{"compound": "bare TiN(100)", "system": "one impact of a neutral 50 eV Ar atom, incident along the normal, aimed at a point 0.1 Å from the highest Ti atom, on a line that passes 0.10 Å from Ti 0.2 Å below the top and 0.10 Å from N 2.2 Å below the top, slab at 0 K, depths below the host's highest atom, negative above it", "method": "r2SCAN molecular dynamics", "remark": "one trajectory, not a mean", "kinetic energy of the projectile (at 0.8 fs) [eV]": 50.03, "kinetic energy of the projectile (at 5 fs) [eV]": 50.02, "kinetic energy of the projectile (at 9.2 fs) [eV]": 49.99, "kinetic energy of the projectile (at 13.4 fs) [eV]": 49.27, "kinetic energy of the projectile (at 17.7 fs) [eV]": 40.61, "kinetic energy of the projectile (at 21.9 fs) [eV]": 9.57}
{"compound": "alpha-GaN", "system": "Zn at the Ga position paired with As at the N position (ZnGa–AsN), in its lowest form at each charge", "method": "DD-r2SCAN", "remark": "not checked against measurements", "transition level above valence band (0/-1) [eV]": 1.74, "pressure coefficient of the transition level's height above the valence band (0/-1) [meV/GPa]": 7, "pressure coefficient of the transition level's depth below the conduction band (0/-1) [meV/GPa]": 30}
{"compound": "otherwise H-terminated Si(110)", "system": "band of the scissor of SiH2 bonded to Cl and Ge (one mode per cell) at the reacting site after the step SiH2Cl2(g) → SiH2Cl* + Cl* (at two bonded surface atoms (bare Si and bare Ge)), 1.3 nm² cell", "method": "r2SCAN+rVV10", "remark": "not checked against measurements; the product may have lower forms", "infrared intensity (per cell, field normal to the surface) [km/mol]": 5.4}
{"compound": "vacancy on the Si site near the interface of the HfO₂/SiO₂ layers on Si(110)", "system": "4.4 Å into the Si from interface 4, the lower (110) face of Si against SiO2, at a site bonded to 4 Si", "method": "DFT-HSE06", "remark": "one site in one model", "net spin moment (charge state +1) [μB]": 1, "shortest distance across the vacancy, Si-Si (charge state +1) [Å]": 2.83, "largest Hirshfeld spin of one atom, on Si (charge state +1) [μB]": 0.56}
{"compound": "reaction Ru(dmbd)(CO)3* → Ru(CH3C(CH2)C(CH2)CH2)(CO)3* + H* on Al-terminated RuAl(100) precovered with 22.3 Ru per nm²", "system": "1.61 nm² cell, dmbd: 2,3-dimethylbutadiene", "method": "harmonic transition-state theory on rev-vdW-DF2", "remark": "this method missed its lab check on clean surfaces' barriers; an adsorbed state may be short-lived; it may split as it lands; the search may have missed a lower arrangement of the layer; may be too fast, as any rise to the separated fragments isn't counted", "log10 of the forward rate constant in s⁻¹ (200 °C)": 11.3, "log10 of the forward rate constant in s⁻¹ (300 °C)": 11.6, "log10 of the forward rate constant in s⁻¹ (400 °C)": 11.8}
{"compound": "Ru", "space_group": "P63/mmc", "system": "Si-F pair (Si on Ru's site and F off-centre on a vacant Ru site), 96-site supercell, 3.46 Å apart, on lattice sites 3.79 Å apart, sharing 2 host neighbours, F beside 3 Ru", "method": "DFT-r2SCAN", "remark": "this method missed its lab check on indium's pairs in Cu and Ag; may include binding to the vacancy beside F; the interaction reaches far, so further shells and periodic images may matter", "binding energy (positive if they attract) [eV]": -0.024}
{"compound": "hydroxylated (0001) surface of hexagonal La₂O₃ with 10.0 OH groups per square nanometer", "system": "band of the bend of OH bonded to Hf and two La (the 3rd highest in wavenumber of 3 such; one mode per cell) at the reacting site after the step O-H* + HfCl4 → O-HfCl3* + HCl, 1.2 nm² cell", "method": "r2SCAN+rVV10", "remark": "not checked against measurements; one of several forms of this termination; the product may have lower forms", "infrared intensity (per cell, field normal to the surface) [km/mol]": 31}
{"compound": "an O dangling bond (backed by two Hf) with added H near the interface of amorphous HfO2 on monolayer WS2", "system": "1.4 Å into the amorphous HfO2 from interface 2", "method": "HSE06+D3(BJ)", "remark": "one site in one model; a lower structure may be missing; not checked against measurements", "passivation reaction energy (negative if exothermic) exchanging atoms with H2 molecules (Fermi level at mid-gap of monolayer WS2) [eV]": -2.02}
{"compound": "YAG (Y₃Al₅O₁₂)", "space_group": "Ia3̄d", "system": "Ag interstitial (Agᵢ), in the growth that favours it most, with chemical potentials relative to the elements of 0 eV for Ag", "method": "r2SCAN with HSE06 band edges", "remark": "a lower state may be missing; the guest may have taken a host atom's site; not checked against measurements", "formation energy with Fermi level at valence band top (charge -1) [eV]": 13.61}
{"compound": "3C-SiC", "system": "H interstitial paired with a C-on-Si antisite (Hᵢ–C_Si), 3C polytype, charge 0, spin 1/2, about C3v symmetry, nucleus: C with 4 Si at 1.88 to 1.89 Å, 5.07 Å from the atom with the most spin", "method": "DFT-HSE06", "isotropic ¹³C hyperfine coupling a [MHz]": 7.02, "axial ¹³C hyperfine coupling b (A∥ = a + 2b) [MHz]": 0.16, "net spin on the atom (in its Voronoi cell) [electrons]": 0.002, "net s spin on the atom (in its PAW sphere) [electrons]": 0.001, "net p spin on the atom (in its PAW sphere) [electrons]": 0.001}
{"compound": "single Co adatom on the Cu(111) surface alloy with 25 at.% Mg in the outermost layer", "method": "transition-state theory on r2SCAN+rVV10", "remark": "not checked against measurements; a lower route may have been missed; the added element's arrangement is assumed; the prefactor is assumed, and may be tenfold off", "rate per path of exchange with a surface atom (25 °C) [s⁻¹]": 0.00059, "rate per path of exchange with a surface atom (100 °C) [s⁻¹]": 0.94, "rate per path of exchange with a surface atom (250 °C) [s⁻¹]": 4200, "rate per path of exchange with a surface atom (400 °C) [s⁻¹]": 440000}
{"compound": "beta-Si₃N₄", "system": "O interstitial paired with the O interstitial (Oᵢ–Oᵢ), net spin 0 μB at charge -2 and 1 μB at charge -3, in a metastable form at charge -2", "method": "DD-r2SCAN", "remark": "a lower electronic state was found; one charge is never the lowest (negative U); the pair isn't bound at some charges; such values missed their lab check", "vertical photoionization energy (electron release from charge -3) [eV]": 5.79, "vertical emission energy if radiative (hole capture at charge -3) [eV]": 1.17}
{"compound": "Co(tmeda)Cl2 adsorbed on Co/Si-terminated CoSi(100) precovered with 6.4 Cl per nm²", "system": "1.56 nm² cell, tmeda: tetramethylethylenediamine", "method": "optB88-vdW//rev-vdW-DF2", "remark": "the same calculation in rev-vdW-DF2 missed its lab check on clean surfaces; it binds differently on the clean surface", "change in adsorption energy from the clean surface (positive if weaker) [eV]": 2.23}
{"compound": "HfO₂(1̄11) (monoclinic, fluorinated, F coverage 18.3 nm⁻²)", "system": "C atom (bonded to H, 2 C and Hf; one of 5 alike) of intact adsorbed HfCp(NMe2)3, coverage 0.76 per nm²", "method": "PBEsol ΔSCF on r2SCAN+rVV10 geometries", "remark": "not checked against measurements; the surface is metastable, as it has a lower form; a bond of the surface opens", "core-level C 1s binding-energy shift (relative to C bonded to H, 2 C and Hf in gaseous HfCp(NMe2)3) [eV]": 1.18}
{"compound": "amorphous SiO₂ on an amorphous InGaZnO₄ substrate (structural model 2)", "system": "Al on Ga's site with added H (charge +1; 6.3 Å into the amorphous InGaZnO4 from the interface; nearest its centre are O at 1.1 Å, H at 1.3 Å and Al at 1.3 Å) in a stack", "method": "PBEsol on HSE06 geometries", "remark": "atoms' shifts narrowly missed their lab check; one small model of the interface; includes a wider rearrangement of the stack", "initial-state O 1s binding-energy shift caused by the defect (one atom 3.0 Å from the defect's centre) [eV]": -0.30, "initial-state Ga 2p binding-energy shift caused by the defect (one atom 3.0 Å from the defect's centre) [eV]": 0.06, "initial-state O 1s binding-energy shift caused by the defect (mean over 2 atoms 3.1 Å from the defect's centre) [eV]": 0.03, "initial-state Ga 2p binding-energy shift caused by the defect (one atom 3.1 Å from the defect's centre) [eV]": 0.07, "initial-state O 1s binding-energy shift caused by the defect (one atom 3.3 Å from the defect's centre) [eV]": 0.02, "initial-state O 1s binding-energy shift caused by the defect (one atom 3.5 Å from the defect's centre) [eV]": 0.15}
{"compound": "TS3 (aq.) of Si-N hydrolysis in cluster SiF₃-N(SiH₃)₂ modelling Si3N4 under acid, H₃O⁺", "system": "2 further explicit waters, etchant at 1 mol/L, associative path; at this point: H transfer", "method": "B3LYP-D4/C-PCM", "Si-N distance (bond to the leaving group) [Å]": 1.980, "magnitude of the imaginary frequency [cm-1]": 371}
{"compound": "HfZrO₄", "space_group": "Pc", "system": "H interstitial paired with Al at the Zr position (Hᵢ–Al_Zr), polar orthorhombic phase, Hf and Zr in alternate (001) planes, charge -1, spin 1/2, about C1 symmetry, nucleus: Hf with 7 O at 2.06 to 2.24 Å, 3.45 Å from the atom with the most spin", "method": "DFT-HSE06", "remark": "this charge is never the stable one", "net spin on the atom (in its Voronoi cell) [electrons]": 0.015, "net s spin on the atom (in its PAW sphere) [electrons]": 0.001, "net d spin on the atom (in its PAW sphere) [electrons]": 0.013}
{"compound": "Si₀.₅Ge₀.₅(100) with each dimer bearing OH at its Si end and H at its Ge end, on alternating sides from dimer to dimer along the row", "system": "band of the Ge-H stretch of GeH bonded to Ge and two Si (one mode per cell) at the reacting site before the step O-H* + Hf(NMe2)4 → O-Hf(NMe2)3* + HNMe2, 1.2 nm² cell", "method": "DFT-PBEsol", "remark": "one random arrangement of the alloy", "mean length of the stretching bonds [Å]": 1.553}
{"compound": "zinc-blende AlP", "system": "Au at the Al position (AuAl)", "method": "DFT-r2SCAN", "remark": "the spin is unsure; this charge state isn't settled", "local moment on the Au atom (charge +1, in its PAW sphere) [μB]": 0.18}
{"compound": "an extra Co atom in amorphous MgSiO3", "system": "charge +1, mean over cells", "method": "DFT-r2SCAN", "remark": "a learned potential made the glass", "Bader charge of Co (at the transition state of migration) [e]": 0.74, "net spin moment (at the transition state of migration) [μB]": 2, "distance from Co to its nearest atom (at the transition state of migration) [Å]": 1.91, "strain energy of the glass (at the transition state of migration) [eV]": 0.68}
{"compound": "glassy In₂O₃", "system": "O atom (bonded to 3 In at 2.09 to 2.18 Å), defect-free, quenched sample 5", "method": "DFT-r2SCAN", "remark": "such values missed their lab check; a learned potential made the glass", "quadrupole coupling C_Q of ¹⁷O [MHz]": 3.79, "field-gradient asymmetry η": 0.26}
{"compound": "amorphous oxide with a metal composition of In:Ga:Zn = 4:1:1", "system": "O atom (bonded to 2 In and 1 Ga; 2.85 Å from the defect) at an O vacancy with one H 3.2 Å away (charge -1; as H on metal; the missing O was bonded to 2 In, 1 Ga and 1 Zn; the metals nearest to the vacant site are Ga at 1.5 Å, In at 1.9 Å, In at 2.1 Å, Ga at 3.7 Å and In at 3.8 Å)", "method": "DFT-r2SCAN", "remark": "such values missed their lab check; a learned potential made the glass; it may ionize in a larger cell; metals trap two of the electrons, and in HSE06 such forms are almost never as stable as charge +1; includes a lasting rearrangement of the glass", "quadrupole coupling C_Q of ¹⁷O [MHz]": 3.77, "field-gradient asymmetry η": 0.75}
{"compound": "monolayer SnGeTe₂ in the SnS structure, Ge and Te on top, Sn and Te at the bottom", "system": "relaxed from a polar start", "method": "DFT-r2SCAN", "remark": "not checked against measurements; another form is lower than the polar one", "lattice constant along the armchair axis [Å]": 4.717, "lattice constant along the zigzag axis [Å]": 4.319, "thickness between its outer atomic planes [Å]": 2.90, "polar displacement of the metals along the armchair axis [Å]": 0.404, "in-plane 2D polarization [pC/m]": 360, "electrostatic potential step (vacuum above minus below) [V]": -0.316}
{"compound": "decomposition of surface-bound (CH₃)₃CNH₂ to surface-bound CH₃C(CH₂)(CH₃)NH₂ and H on Mo(110) with 10.7 coadsorbed NH per nm²", "system": "1.12 nm² cell", "method": "harmonic transition-state theory on RPBE//rev-vdW-DF2", "remark": "may be too fast, as any rise to the separated fragments isn't counted", "log10 of the reaction probability per collision from the gas (300 °C, if the layer doesn't block it)": -24.0}